compound & case & theory & remark & result \\
\hline
a-In–Ga–Zn–O with cation ratio In:Ga:Zn = 1:3:6 & O atom (bonded to 1 In, 1 Ga and 2 Zn; 2.80 Å from the defect) at interstitial H (charge +1; as a hydroxyl; nearest metals Ga at 2.4 Å, Ga at 2.5 Å, Zn at 2.6 Å, Zn at 2.7 Å and Ga at 2.9 Å) & HSE06 on r2SCAN geometries & such values missed their lab check; a learned potential made the glass & ¹⁷O quadrupolar coupling constant C_Q -2.11 MHz \\
a-In–Ga–Zn–O with cation ratio In:Ga:Zn = 2:3:1 & O atom (bonded to 1 In, 1 Ga and 1 Zn; 3.64 Å from the defect) at interstitial H (charge -1; as a hydroxyl; nearest metals Ga at 2.4 Å, Ga at 2.5 Å, In at 2.6 Å, Ga at 2.8 Å and In at 3.2 Å) & r2SCAN & such values missed their lab check; a learned potential made the glass; the structure isn't a minimum in HSE06; metals trap two of the electrons, and in HSE06 such forms are almost never as stable as charge +1 & ¹⁷O quadrupolar coupling constant C_Q 5.45 MHz; electric field gradient asymmetry parameter 0.26 \\
amorphous InZnO_x (In/Zn = 1/3) & O atom (bonded to 4 Zn; 3.88 Å from the defect) at an O vacancy holding one H (charge -1; as H on metal; the missing O was bonded to 3 In and 1 Zn; nearest metals In at 1.6 Å, In at 2.0 Å, Zn at 2.3 Å, In at 2.7 Å and In at 3.6 Å) & r2SCAN & such values missed their lab check; a learned potential made the glass; it may ionize in a larger cell; metals trap two of the electrons, and in HSE06 such forms are almost never as stable as charge +1 & ¹⁷O quadrupolar coupling constant C_Q -2.65 MHz; electric field gradient asymmetry parameter 0.65 \\
amorphous GaZnO_x (Ga/Zn = 5/1) & O atom (of a hydroxyl; neighbours Ga at 2.03 Å (which has 4 O), Ga at 2.10 Å (5 O), Zn at 2.36 Å (5 O); H at 0.981 Å; 0.98 Å from the defect) at interstitial H (charge +1; as a hydroxyl; nearest metals Ga at 2.4 Å, Ga at 2.4 Å, Ga at 2.5 Å, Ga at 2.9 Å and Zn at 3.1 Å) & r2SCAN & such values missed their lab check; a learned potential made the glass & ¹⁷O quadrupolar coupling constant C_Q 7.21 MHz; electric field gradient asymmetry parameter 0.45 \\
a-In–Ga–Zn–O with cation ratio In:Ga:Zn = 1:2:1 & O atom (bonded to 1 Ga and 2 Zn; 3.50 Å from the defect) at an O vacancy holding one H (charge -1; as H on metal; the missing O was bonded to 1 In, 1 Ga and 1 Zn; nearest metals Ga at 1.8 Å, Zn at 2.1 Å, In at 2.6 Å, Zn at 3.0 Å and Ga at 3.2 Å) & r2SCAN & such values missed their lab check; a learned potential made the glass; it may ionize in a larger cell; metals trap two of the electrons, and in HSE06 such forms are almost never as stable as charge +1 & ¹⁷O quadrupolar coupling constant C_Q 5.11 MHz; electric field gradient asymmetry parameter 0.07 \\
amorphous InZnO_x (In/Zn = 5/1) & O atom (neighbours In at 2.11 Å (which has 5 O), In at 2.25 Å (6 O), In at 2.30 Å (5 O), In at 2.34 Å (6 O); 2.25 Å from the defect) at an O vacancy (charge +2; the missing O was bonded to 4 In; nearest metals In at 2.3 Å, In at 2.7 Å, In at 2.7 Å, In at 2.8 Å and In at 3.4 Å) & LAK on r2SCAN geometries & such values missed their lab check; a learned potential made the glass; the sign means little, as η is near 1 & ¹⁷O quadrupolar coupling constant C_Q 2.36 MHz; electric field gradient asymmetry parameter 0.91 \\
amorphous In-Ga-Zn oxide (In:Ga:Zn = 1:4:1) & O atom (neighbours Ga at 1.87 Å (which has 4 O), Ga at 1.94 Å (4 O), Ga at 2.07 Å (5 O), In at 2.43 Å (6 O); 3.42 Å from the defect) at an O vacancy holding one H (charge +1; as H on metal; the missing O was bonded to 1 In, 1 Ga and 2 Zn; nearest metals Zn at 1.9 Å, Zn at 1.9 Å, In at 2.2 Å, Ga at 2.5 Å and Ga at 3.6 Å) & r2SCAN & such values missed their lab check; a learned potential made the glass & ¹⁷O quadrupolar coupling constant C_Q 2.42 MHz; electric field gradient asymmetry parameter 0.72 \\
amorphous In-Zn oxide (In:Zn = 1:2) & O atom (of a hydroxyl; neighbours Zn at 2.07 Å (which has 5 O), In at 2.25 Å (5 O), In at 2.26 Å (4 O); H at 0.993 Å; 0.99 Å from the defect) at interstitial H (charge -1; as a hydroxyl; nearest metals Zn at 2.4 Å, Zn at 2.4 Å, Zn at 2.4 Å, Zn at 2.4 Å and In at 2.5 Å) & HSE06 on r2SCAN geometries & such values missed their lab check; a learned potential made the glass; it may ionize in a larger cell; metals trap two of the electrons, and in HSE06 such forms are almost never as stable as charge +1 & ¹⁷O quadrupolar coupling constant C_Q -4.59 MHz; electric field gradient asymmetry parameter 0.20 \\
amorphous GaZnO_x (Ga/Zn = 2/1) & O atom (bonded to 3 Ga at 1.85 to 2.08 Å), quenched sample no. 3, free of defects & HSE06 on r2SCAN geometries & such values missed their lab check; a learned potential made the glass & ¹⁷O quadrupolar coupling constant C_Q 5.72 MHz \\
amorphous GaZnO_x (Ga/Zn = 1/1) & O atom (neighbours Ga at 1.80 Å (which has 4 O), Ga at 1.89 Å (5 O), Zn at 1.99 Å (5 O); 2.7 Å from the defect) at interstitial H (charge -1; as H on metal; nearest metals Ga at 1.6 Å, Ga at 2.5 Å, Zn at 2.7 Å, Ga at 2.8 Å and Zn at 3.0 Å) & HSE06 on r2SCAN geometries & such values missed their lab check; a learned potential made the glass; usually not the lowest form at this charge; includes a lasting rearrangement of the glass & ¹⁷O quadrupolar coupling constant C_Q 4.22 MHz; electric field gradient asymmetry parameter 0.76 \\
a-In–Ga–Zn–O with cation ratio In:Ga:Zn = 2:1:2 & O atom (bonded to 3 In and 1 Zn; 3.00 Å from the defect) at interstitial H (charge -1; as H on metal; nearest metals Ga at 1.6 Å, Ga at 1.9 Å, Zn at 3.1 Å, In at 3.1 Å and Ga at 3.4 Å) & LAK on r2SCAN geometries & such values missed their lab check; a learned potential made the glass; usually not the lowest form at this charge; includes a lasting rearrangement of the glass; the sign means little, as η is near 1 & ¹⁷O quadrupolar coupling constant C_Q 2.21 MHz \\
amorphous In$_{2}$O$_{3}$ (a-In$_{2}$O$_{3}$) & O atom (bonded to 4 In; 2.70 Å from the defect) at an O vacancy holding two H (charge 0; as two H on metals; the missing O was bonded to 4 In; nearest metals In at 2.0 Å, In at 2.2 Å, In at 2.3 Å, In at 2.4 Å and In at 3.3 Å) & HSE06 on r2SCAN geometries & such values missed their lab check; a learned potential made the glass & ¹⁷O quadrupolar coupling constant C_Q -1.92 MHz \\
a-In–Ga–Zn–O with cation ratio In:Ga:Zn = 5:1:6 & O atom (bonded to 1 In and 3 Zn; 3.24 Å from the defect) at an O vacancy holding two H (charge 0; as two H on metals; the missing O was bonded to 1 In and 2 Zn; nearest metals Zn at 1.9 Å, In at 2.1 Å, Zn at 2.1 Å, Zn at 2.8 Å and Zn at 3.0 Å) & r2SCAN & such values missed their lab check; a learned potential made the glass; includes a lasting rearrangement of the glass; the sign means little, as η is near 1 & ¹⁷O quadrupolar coupling constant C_Q -1.40 MHz; electric field gradient asymmetry parameter 0.99 \\
a-In–Ga–Zn–O with cation ratio In:Ga:Zn = 3:2:1 & O atom (bonded to 1 In, 1 Ga and 1 Zn; to 2 In and 2 Zn without the defect; 3.18 Å from the defect) at an O vacancy (charge +2; the missing O was bonded to 1 In and 2 Ga; nearest metals In at 1.9 Å, Ga at 2.2 Å, Ga at 2.7 Å, Ga at 3.4 Å and Ga at 3.5 Å) & LAK on r2SCAN geometries & such values missed their lab check; a learned potential made the glass; includes a lasting rearrangement of the glass & ¹⁷O quadrupolar coupling constant C_Q 4.54 MHz \\
a-In–Ga–Zn–O with cation ratio In:Ga:Zn = 2:1:1 & O atom (bonded to 2 In, 1 Ga and 1 Zn; 3.00 Å from the defect) at an O vacancy holding two H (charge +2; as one H on metal and a hydroxyl; the missing O was bonded to 1 In, 2 Ga and 1 Zn; nearest metals Ga at 1.7 Å, Zn at 2.0 Å, In at 2.2 Å, Ga at 2.9 Å and In at 3.8 Å) & r2SCAN & such values missed their lab check; a learned potential made the glass; the sign means little, as η is near 1 & ¹⁷O quadrupolar coupling constant C_Q -2.60 MHz; electric field gradient asymmetry parameter 0.91 \\
amorphous InGaO_x (In/Ga = 2/1) & O atom (of a hydroxyl; neighbours Ga at 2.04 Å (which has 6 O), In at 2.32 Å (5 O), In at 2.39 Å (6 O); H at 0.971 Å; 0.97 Å from the defect) at interstitial H (charge +1; as a hydroxyl; nearest metals Ga at 2.4 Å, In at 2.6 Å, Ga at 2.9 Å, In at 2.9 Å and In at 3.1 Å) & r2SCAN & such values missed their lab check; a learned potential made the glass & ¹⁷O quadrupolar coupling constant C_Q -6.42 MHz; electric field gradient asymmetry parameter 0.58 \\
amorphous In-Ga-Zn oxide (In:Ga:Zn = 4:1:1) & O atom (bonded to 3 In; 2.77 Å from the defect) at an O vacancy with one H 2.6 Å away (charge -1; as H on metal; the missing O was bonded to 3 In and 1 Zn; the metals nearest to the vacant site are Ga at 1.7 Å, In at 1.7 Å, In at 2.5 Å, In at 2.9 Å and Zn at 3.2 Å) & r2SCAN & such values missed their lab check; a learned potential made the glass; metals trap two of the electrons, and in HSE06 such forms are almost never as stable as charge +1; the sign means little, as η is near 1 & ¹⁷O quadrupolar coupling constant C_Q 3.19 MHz; electric field gradient asymmetry parameter 0.99 \\
a-In–Ga–Zn–O with cation ratio In:Ga:Zn = 2:1:3 & O atom (bonded to 1 Ga and 2 Zn at 1.82 to 1.93 Å), quenched sample no. 5, free of defects & r2SCAN & such values missed their lab check; a learned potential made the glass & ¹⁷O quadrupolar coupling constant C_Q 4.82 MHz; electric field gradient asymmetry parameter 0.69 \\
amorphous InZnO_x (In/Zn = 1/1) & O atom (bonded to 3 In and 1 Zn at 2.09 to 2.19 Å), quenched sample no. 6, free of defects & HSE06 on r2SCAN geometries & such values missed their lab check; a learned potential made the glass & ¹⁷O quadrupolar coupling constant C_Q 1.49 MHz \\
amorphous In-Ga oxide (In:Ga = 1:5) & O atom (bonded to 3 Ga; 3.46 Å from the defect) at interstitial H (charge -1; as a hydroxyl; nearest metals Ga at 2.2 Å, Ga at 2.3 Å, Ga at 2.3 Å, Ga at 2.6 Å and Ga at 2.7 Å) & HSE06 on r2SCAN geometries & such values missed their lab check; a learned potential made the glass; metals trap two of the electrons, and in HSE06 such forms are almost never as stable as charge +1; includes a lasting rearrangement of the glass & ¹⁷O quadrupolar coupling constant C_Q 4.83 MHz \\
amorphous Ga$_{2}$O$_{3}$ (a-Ga$_{2}$O$_{3}$) & O atom (bonded to 3 Ga; 3.88 Å from the defect) at an O vacancy (charge +2; the missing O was bonded to 3 Ga; nearest metals Ga at 1.8 Å, Ga at 2.1 Å, Ga at 2.4 Å, Ga at 2.8 Å and Ga at 3.3 Å) & HSE06 on r2SCAN geometries & such values missed their lab check; a learned potential made the glass; the structure isn't a minimum in HSE06; includes a lasting rearrangement of the glass & ¹⁷O quadrupolar coupling constant C_Q 5.21 MHz \\
amorphous Ga-Zn oxide (Ga:Zn = 1:5) & O atom (bonded to 1 Ga and 3 Zn at 1.89 to 2.11 Å), defect-free, quenched sample 3 & r2SCAN & such values missed their lab check; a learned potential made the glass & ¹⁷O quadrupolar coupling constant C_Q -2.78 MHz; electric field gradient asymmetry parameter 0.62 \\
amorphous In-Ga-Zn oxide (In:Ga:Zn = 3:1:2) & O atom (bonded to 3 Ga; 3.58 Å from the defect) at an O vacancy with one H 4.0 Å away (charge -1; as H on metal; the missing O was bonded to 2 In and 2 Zn; the metals nearest to the vacant site are In at 1.3 Å, In at 1.7 Å, In at 2.8 Å, Zn at 3.8 Å and Ga at 3.8 Å) & HSE06 on r2SCAN geometries & such values missed their lab check; a learned potential made the glass; metals trap two of the electrons, and in HSE06 such forms are almost never as stable as charge +1 & ¹⁷O quadrupolar coupling constant C_Q 6.07 MHz \\
amorphous InGaO_x (In/Ga = 1/2) & O atom (bonded to 1 In and 2 Ga; 3.62 Å from the defect) at interstitial H (charge -1; as H on metal; nearest metals Ga at 1.8 Å, In at 2.0 Å, In at 2.1 Å, Ga at 3.0 Å and Ga at 3.6 Å) & r2SCAN & such values missed their lab check; a learned potential made the glass; usually not the lowest form at this charge & ¹⁷O quadrupolar coupling constant C_Q 5.12 MHz; electric field gradient asymmetry parameter 0.21 \\
amorphous InGaZnO4 & O atom (bonded to 2 In and 1 Ga; 3.30 Å from the defect) at an O vacancy with one H 4.1 Å away (charge -1; as H on metal; the missing O was bonded to 2 Ga and 1 Zn; the metals nearest to the vacant site are In at 2.0 Å, In at 2.1 Å, In at 2.4 Å, Ga at 2.8 Å and Ga at 3.5 Å) & LAK on r2SCAN geometries & such values missed their lab check; a learned potential made the glass; it may ionize in a larger cell; metals trap two of the electrons, and in HSE06 such forms are almost never as stable as charge +1 & ¹⁷O quadrupolar coupling constant C_Q 4.87 MHz \\
amorphous InGaO_x (In/Ga = 3/1) & O atom (bonded to 4 In; 3.89 Å from the defect) at an O vacancy holding two H (charge +2; as one H on metal and a hydroxyl; the missing O was bonded to 2 In and 2 Ga; nearest metals Ga at 1.8 Å, In at 2.4 Å, Ga at 2.4 Å, In at 2.4 Å and Ga at 3.4 Å) & HSE06 on r2SCAN geometries & such values missed their lab check; a learned potential made the glass & ¹⁷O quadrupolar coupling constant C_Q -2.12 MHz \\
amorphous In-Ga-Zn oxide (In:Ga:Zn = 10:1:1) & O atom (bonded to 2 In, 1 Ga and 1 Zn; 2.75 Å from the defect) at an O vacancy holding one H (charge -1; as H on metal; the missing O was bonded to 2 In and 1 Ga; nearest metals In at 1.6 Å, In at 2.1 Å, Ga at 2.4 Å, Zn at 3.6 Å and In at 3.9 Å) & HSE06 on r2SCAN geometries & such values missed their lab check; a learned potential made the glass; it may ionize in a larger cell; metals trap two of the electrons, and in HSE06 such forms are almost never as stable as charge +1 & ¹⁷O quadrupolar coupling constant C_Q 2.34 MHz \\
a-In–Ga–Zn–O with cation ratio In:Ga:Zn = 1:1:2 & O atom (bonded to 1 In and 2 Zn; 1.73 Å from the defect) at interstitial H (charge +1; as a hydroxyl; nearest metals Zn at 2.5 Å, Zn at 2.5 Å, In at 2.7 Å, In at 2.7 Å and In at 2.7 Å) & HSE06 on r2SCAN geometries & such values missed their lab check; a learned potential made the glass; includes a lasting rearrangement of the glass & ¹⁷O quadrupolar coupling constant C_Q 3.92 MHz \\
a-In–Ga–Zn–O with cation ratio In:Ga:Zn = 3:1:1 & O atom (bonded to 3 In; 2.94 Å from the defect) at interstitial H (charge -1; as H on metal; nearest metals Zn at 1.6 Å, In at 1.9 Å, In at 3.0 Å, In at 3.4 Å and In at 3.5 Å) & LAK on r2SCAN geometries & such values missed their lab check; a learned potential made the glass; usually not the lowest form at this charge & ¹⁷O quadrupolar coupling constant C_Q 5.22 MHz \\
amorphous In-Zn oxide (In:Zn = 2:1) & O atom (bonded to 2 In and 2 Zn; to 1 In and 2 Zn without the defect; 2.92 Å from the defect) at two interstitial H from a split H2 (charge 0; as one H on metal and a hydroxyl; the metals nearest to either H are Zn at 1.6 Å, Zn at 2.4 Å, In at 2.5 Å, Zn at 2.6 Å and In at 2.7 Å) & HSE06 on r2SCAN geometries & such values missed their lab check; a learned potential made the glass & ¹⁷O quadrupolar coupling constant C_Q 0.94 MHz \\
a-In–Ga–Zn–O with cation ratio In:Ga:Zn = 5:1:3 & O atom (bonded to 1 In, 1 Ga and 2 Zn; 3.94 Å from the defect) at interstitial H (charge +1; as a hydroxyl; nearest metals In at 2.6 Å, In at 2.6 Å, In at 2.7 Å, In at 2.7 Å and In at 2.8 Å) & HSE06 on r2SCAN geometries & such values missed their lab check; a learned potential made the glass & ¹⁷O quadrupolar coupling constant C_Q 2.92 MHz \\